Simulation summary

When Gd-doped antipolar orthorhombic Pbca HfO2 with 12.5% Gd on the cation sites and 3.12% charge-compensating O vacancies on the O sites (film constrained in plane to the (001) net of the polar phase, biaxially strained by +2%, own lowest-energy orientation, alloy modeled by one Hf28Gd4O62 SQS) is calculated with r2SCAN+rVV10 (remark: not checked against measurements), the smallest of the three pseudocubic lattice parameters is 4.987 Å, the second-longest pseudocubic lattice parameter is 5.166 Å and the long-axis lattice parameter of the pseudocubic cell is 5.361 Å. We ran r2SCAN on Mg,Nb co-doped antipolar orthorhombic Pbca ZrO2 with 6.25% Mg and 12.5% Nb on the cation sites (unstressed, disorder represented by a single Zr26Nb4Mg2O64 quasirandom cell) (remark: not checked against measurements) and found that its smallest of the three pseudocubic lattice parameters is 5.016 Å, its second-longest pseudocubic lattice parameter is 5.076 Å and its long-axis lattice parameter of the pseudocubic cell is 5.241 Å. We ran r2SCAN on Y-doped antipolar orthorhombic Pbca HfO2 with 6.25% Y on the cation sites and 1.56% charge-compensating O vacancies on the O sites (film constrained in plane to the (001) net of the polar phase, biaxially strained by 0%, own lowest-energy orientation, alloy modeled by one Hf30Y2O63 SQS) (remark: not checked against measurements) and found that its smallest of the three pseudocubic lattice parameters is 5.046 Å, its second-longest pseudocubic lattice parameter is 5.077 Å and its long-axis lattice parameter of the pseudocubic cell is 5.261 Å. When Ga,V co-doped antipolar orthorhombic Pbca ZrO2 with 3.12% Ga and 3.12% V on the cation sites (unstressed, disorder represented by a single Zr30GaVO64 quasirandom cell) is calculated with r2SCAN+rVV10 (remark: not checked against measurements), the smallest of the three pseudocubic lattice parameters is 5.016 Å, the second-longest pseudocubic lattice parameter is 5.069 Å and the long-axis lattice parameter of the pseudocubic cell is 5.236 Å. When polar o-HfO2 with 6.25% of the cations replaced by Sr and 3.12% of the O sites left vacant as compensation (film constrained in plane to the (001) net of the polar phase, biaxially strained by +2%, own lowest-energy orientation, alloy modeled by one Hf30Sr2O62 SQS) is calculated with r2SCAN+rVV10 (remark: not checked against measurements), the smallest of the three pseudocubic lattice parameters is 4.976 Å, the second-longest pseudocubic lattice parameter is 5.122 Å and the long-axis lattice parameter of the pseudocubic cell is 5.363 Å. When ferroelectric orthorhombic (Pca2_1) ZrO2 with 3.12% uncompensated oxygen vacancies (per O site) (pseudomorphic to the polar phase's (111) plane biaxially strained by -2%, adopting its own minimum-energy orientation, Zr32O62 cell) is calculated with r2SCAN+rVV10 (remark: not checked against measurements), the smallest of the three pseudocubic lattice parameters is 5.025 Å, the second-longest pseudocubic lattice parameter is 5.027 Å and the long-axis lattice parameter of the pseudocubic cell is 5.218 Å. When non-polar orthorhombic (Pbcn) HfO2 with Gd on 6.25% of the cation sites and compensating vacancies on 1.56% of the O sites (clamped to the polar phase's (111) plane at +3% biaxial strain, in its own lowest orientation, one quasi-random Hf30Gd2O63 cell) is calculated with r2SCAN+rVV10 (remark: not checked against measurements), the smallest of the three pseudocubic lattice parameters is 5.054 Å, the second-longest pseudocubic lattice parameter is 5.214 Å and the long-axis lattice parameter of the pseudocubic cell is 5.530 Å. We ran r2SCAN on monoclinic Hf0.5Zr0.5O2, space group P21/c, with Mg on 3.12% and Ta on 6.25% of cation sites (unstressed, disorder represented by a single Zr15Hf14Ta2MgO64 quasirandom cell) (remark: not checked against measurements) and found that its smallest of the three pseudocubic lattice parameters is 5.119 Å, its second-longest pseudocubic lattice parameter is 5.188 Å and its long-axis lattice parameter of the pseudocubic cell is 5.305 Å. We ran LDA on tetragonal P42/nmc ZrO2 with Y substituting 6.25% of the cation sites and H substituting 3.12% of the anion sites (unstressed, disorder represented by a single Zr30Y2O62H2 quasirandom cell) (remark: not checked against measurements) and found that its smallest of the three pseudocubic lattice parameters is 5.041 Å, its second-longest pseudocubic lattice parameter is 5.048 Å and its long-axis lattice parameter of the pseudocubic cell is 5.107 Å. When polar o-Hf0.5Zr0.5O2 with 6.25% of the cations replaced by Mg and 3.12% of the O sites left vacant as compensation (film constrained in plane to the (111) net of the polar phase, biaxially strained by +2%, own lowest-energy orientation, alloy modeled by one Hf15Zr15Mg2O62 SQS) is calculated with LDA (remark: not checked against measurements), the smallest of the three pseudocubic lattice parameters is 5.044 Å, the second-longest pseudocubic lattice parameter is 5.074 Å and the long-axis lattice parameter of the pseudocubic cell is 5.168 Å. When polar o-ZrO2 with 6.25% of the cations replaced by Nd and 1.56% of the O sites left vacant as compensation (film constrained in plane to the (111) net of the polar phase, biaxially strained by 0%, own lowest-energy orientation, alloy modeled by one Zr30Nd2O63 SQS) is calculated with LDA (remark: not checked against measurements), the smallest of the three pseudocubic lattice parameters is 5.040 Å, the second-longest pseudocubic lattice parameter is 5.075 Å and the long-axis lattice parameter of the pseudocubic cell is 5.228 Å. When Ca-doped antipolar orthorhombic Pbca Hf0.75Zr0.25O2 with 6.25% Ca on the cation sites and 3.12% charge-compensating O vacancies on the O sites (unstressed, disorder represented by a single Hf23Zr7Ca2O62 quasirandom cell) is calculated with r2SCAN+rVV10 (remark: not checked against measurements), the smallest of the three pseudocubic lattice parameters is 5.001 Å, the second-longest pseudocubic lattice parameter is 5.095 Å and the long-axis lattice parameter of the pseudocubic cell is 5.247 Å. When antipolar orthorhombic (Pbca) Hf0.5Zr0.5O2 with Cr on 18.8% of the cation sites and compensating vacancies on 4.69% of the O sites (stress-free, one quasi-random Hf13Zr13Cr6O61 cell) is calculated with PBEsol (remark: not checked against measurements), the smallest of the three pseudocubic lattice parameters is 4.974 Å, the second-longest pseudocubic lattice parameter is 5.035 Å and the long-axis lattice parameter of the pseudocubic cell is 5.169 Å. When antipolar orthorhombic (Pbca) Hf0.75Zr0.25O2 with Sr on 3.12% of the cation sites and compensating vacancies on 1.56% of the O sites (stress-free, one quasi-random Hf23Zr8SrO63 cell) is calculated with r2SCAN+rVV10 (remark: not checked against measurements), the smallest of the three pseudocubic lattice parameters is 5.006 Å, the second-longest pseudocubic lattice parameter is 5.084 Å and the long-axis lattice parameter of the pseudocubic cell is 5.245 Å. When (Mg, W)-codoped t-Hf0.5Zr0.5O2 (P42/nmc) with dopants on 6.25% and 6.25% of cation sites, respectively (unstressed, disorder represented by a single Hf14Zr14Mg2W2O64 quasirandom cell) is calculated with r2SCAN (remark: not checked against measurements; the tetragonal cell is distorted, and is tetragonal only on average), the smallest of the three pseudocubic lattice parameters is 5.067 Å, the second-longest pseudocubic lattice parameter is 5.073 Å and the long-axis lattice parameter of the pseudocubic cell is 5.273 Å. When Sr-doped antipolar orthorhombic Pbca ZrO2 with 6.25% Sr on the cation sites and 3.12% charge-compensating O vacancies on the O sites (film constrained in plane to the (001) net of the polar phase, biaxially strained by -2%, own lowest-energy orientation, alloy modeled by one Zr30Sr2O62 SQS) is calculated with LDA (remark: not checked against measurements), the smallest of the three pseudocubic lattice parameters is 4.921 Å, the second-longest pseudocubic lattice parameter is 5.129 Å and the long-axis lattice parameter of the pseudocubic cell is 5.233 Å.